Simulation summary

[DFT-r2SCAN] AgCuSnF6 (space group P-31c), 119Sn Mössbauer spectrum: isomer shift against CaSnO3 or SnO2 (Sn) = -0.08 mm/s, quadrupole splitting (Sn) = -0.25 mm/s, field gradient Vzz (Sn) = 2.96 ×10²¹ V/m², field gradient's asymmetry (Sn) = 0.00
[DFT-r2SCAN] Co5Hf4Sc (space group P4/mmm): sizes of spin moments (with spin-orbit coupling, Sc) = 0.27 μB, sizes of spin moments (with spin-orbit coupling, Hf) = 0.20 μB, net spin moment (with spin-orbit coupling) = 4.16 μB per formula unit
[DFT-r2SCAN] Ca2Mg15In2 (space group R-3m): mean Bader charge (Ca) = 1.33 e, mean Bader charge (Mg) = 0.84 e, mean Bader charge (In) = -1.71 e
[r2SCAN+rVV10 shifted to the HSE06 gap] CrKP2Se3S4 (space group C2): theoretical onset above band gap = 0.06 eV, onset of direct absorption at 10 per μm = 3.15 eV, direct absorption at 589 nm = 0.00 per μm, efficiency of an ideal solar cell 0.5 μm thick by direct absorption = 7.8 %
[r2SCAN+U] ordered K0.5Li0.5NpBr4 (space group P-1): nearest neighbours (Li–Br) = 2.72 Å, nearest neighbours (Np–Br) = 2.86 Å, nearest neighbours (K–Br) = 3.17 Å
[DFT-HSE06] TaY3O7 (space group C222_1): theoretical least direct gap = 5.43 eV, theoretical band gap with spin-orbit coupling = 5.13 eV, theoretical least direct gap with spin-orbit coupling = 5.37 eV
[r2SCAN+U] V2CrO6 (space group C2): hole mass (along b) = 6.1 m_e, hole mass (at 9° from c) = 9.2 m_e, hole mass (at 9° from the normal to the bc plane) = 15 m_e
[DFT-r2SCAN] Ni3Zr2Si4 (space group Cmce) (remark: metallic, and in good metals electrons carry most of the heat): bulk over shear modulus = 1.77, longitudinal sound speed = 7.10 km/s, transverse sound speed = 4.03 km/s, mean sound speed = 4.48 km/s, Debye temperature = 560 K, minimum lattice thermal conductivity = 1.5 W/(m K)
[DFT-r2SCAN] HfMgY2O6 (space group R3): bulk over shear modulus = 1.89, longitudinal sound speed = 6.14 km/s, transverse sound speed = 3.42 km/s, mean sound speed = 3.80 km/s, Debye temperature = 486 K, minimum lattice thermal conductivity = 1.3 W/(m K)
[r2SCAN+rVV10] VAgTl2Se4 (space group Fddd): energy of formation = -0.56 eV/atom
[DFT-HSE06] SnBaP2 (space group I-42d): theoretical least direct gap = 1.67 eV, theoretical band gap with spin-orbit coupling = 1.42 eV, theoretical least direct gap with spin-orbit coupling = 1.67 eV
[r2SCAN+SOC] C16H12N6O2 (space group P2_1/c): valence spin splitting = 0.00 meV, valence spin splitting coefficient α = 0.00 eV Å, conduction spin splitting = 0.00 meV, conduction spin splitting coefficient α = 0.00 eV Å
[r2SCAN+rVV10 shifted to the HSE06 gap] C15H13ClN4O (space group P-1): onset of direct absorption at 1 per μm = 4.28 eV, theoretical onset above band gap = 0.04 eV, onset of direct absorption at 10 per μm = 4.28 eV, direct absorption at 589 nm = 0.00 per μm, efficiency of an ideal solar cell 0.5 μm thick by direct absorption = 0.0 %
[r2SCAN+U] PuSrCsBr6 (space group P-31c): net moment = 0.56 μB/atom
[r2SCAN+rVV10] Ti2BiSe6 (space group C2/m): interband ε2 (0.5 eV) = 18, interband ε2 (0.75 eV) = 11, interband ε2 (1 eV) = 7.3, interband ε2 (1.25 eV) = 10, interband ε2 (1.5 eV) = 18, interband ε2 (2 eV) = 10
[r2SCAN+rVV10] AuCs6H3Br2 (space group C2/m): energy above hull = 50 meV/atom, cohesive energy = 2.38 eV/atom, density = 4.16 g/cm³, formation energy with spin-orbit coupling = -0.830 eV/atom